interstitial Bi in amorphous Al₂O₃, charge +2, Fermi level at mid-gap, mean over cells' lowest sites
functional: PBEsol on r²SCAN geometries
remark: not checked against measurements; a learned potential made the glass
dissolution energy relative to bulk Bi: 2.92 eV
insertion energy relative to an isolated Bi atom: 0.02 eV

interstitial In in amorphous InGaZnO₄, charge +3, Fermi level at mid-gap, mean over cells' lowest sites
functional: DD-PBE0 on r²SCAN geometries
remark: not checked against measurements; a learned potential made the glass
insertion energy relative to an isolated In atom: -5.59 eV

RhAl in Pm-3m, interstitial F, most stable site, F next to 2 Al, F taken from F2 gas
functional: r2SCAN meta-GGA
remark: not checked against measurements
dissolution energy neglecting zero-point vibrations: 0.85 eV
zero-point-corrected energy of solution ΔE_sol: 0.88 eV

cubic ruthenium aluminide (RuAl) in Pm3̄m, cubic, Fe at the Ru position
functional: RPBE on r²SCAN geometries
remark: not checked against measurements
dissolution energy of Fe with elemental bulk Fe and Ru as reference states: 0.50 eV

Mo2N in I41/amd, Ru on N's site
functional: PBEsol on r²SCAN geometries
remark: not checked against measurements; the host's order may not be its lowest; the perfect host can distort, which makes this less sure
solution energy of Ru relative to bulk Ru and N₂: 6.64 eV

Al3Sc in Pm-3m, C trapped at a vacancy of Al, C next to 3 Al and 2 Sc, including the vacancy's formation, C taken from CH4 with release of H2, removed Al referred to the pure element
functional: r²SCAN+rVV10 on rescaled r²SCAN geometries
remark: not checked against measurements
dissolution energy neglecting zero-point vibrations: 3.67 eV
solution energy E_sol with r²SCAN ZPE: 3.11 eV

Ti2AlN in P63/mmc, interstitial Cu
functional: PBEsol on r²SCAN geometries
remark: not checked against measurements
dissolution energy of Cu, referenced to bulk Cu: 1.19 eV

Al interstitial in hydrogenated amorphous silicon carbonitride (a-SiCN:H, 39 at.% H), charge 0, mean over cells' lowest sites
functional: HSE06 on r²SCAN geometries
remark: not checked against measurements; the glass is a bond-switching model; charge or spin leaves the guest in some cells
insertion energy relative to an isolated Al atom: -2.53 eV

tetragonal AlTiN₂ in I4₁/amd, tetragonal, bound O–vacancy pair, with the vacancy on the N site,, O next to 3 Al and 3 Ti, including the vacancy's formation, O taken from O2 gas, removed N referred to the pure element
functional: PBEsol on rescaled r²SCAN geometries
remark: not checked against measurements
dissolution energy neglecting zero-point vibrations: -1.69 eV
solution energy E_sol with r²SCAN ZPE: -1.66 eV

cubic nickel monoaluminide (NiAl) in Pm3̄m, cubic, Na at the Al position, rich limits set by the pure elements or spontaneous vacancies, ignoring other compounds
functional: optB86b-vdW on r²SCAN geometries
remark: not checked against measurements
E_sol(Na), Ni-rich, μ_Na = E_bulk(Na): 1.50 eV
E_sol(Na), Al-rich, μ_Na = E_bulk(Na): 2.56 eV

tetragonal Ta₄N₃ in I4/mmm, tetragonal, Ru at the N position, an ordered alloy, the lowest of the inequivalent sites
functional: RPBE on r²SCAN geometries
remark: not checked against measurements
solution energy of Ru relative to bulk Ru and N₂: 6.88 eV

Ta2AlC in P63/mmc, Ru on Al's site
functional: r2SCAN meta-GGA
remark: not checked against measurements
dissolution energy of Ru with elemental bulk Ru and Al as reference states: 0.97 eV

cubic titanium carbide (TiC) in Fm3̄m, cubic, Au at the Ti position
functional: PBEsol on r²SCAN geometries
remark: not checked against measurements
dissolution energy of Au with elemental bulk Au and Ti as reference states: 6.91 eV

Rh in Fm-3m, O trapped at a vacancy, O next to 3 Rh, including the vacancy's formation, O taken from O2 gas
functional: RPBE on rescaled r²SCAN geometries
remark: not checked against measurements
dissolution energy neglecting zero-point vibrations: 1.63 eV
solution energy E_sol with r²SCAN ZPE: 1.66 eV

cubic cobalt disilicide (CoSi₂) in Fm3̄m, cubic, Ru at the Co position
functional: optB86b-vdW on r²SCAN geometries
remark: not checked against measurements
dissolution energy of Ru with elemental bulk Ru and Co as reference states: 0.93 eV

amorphous-phase ZrO₂, one Ne atom, at one cell's lowest site, centred 2.28 Å from the nearest atom of the undisturbed glass, closest contact Ne to O 2.48 Å
functional: r²SCAN on r²SCAN+rVV10 geometries
remark: not checked against measurements; a learned potential made the glass
energy of solution from the gas phase (negative if energetically favourable): 0.44 eV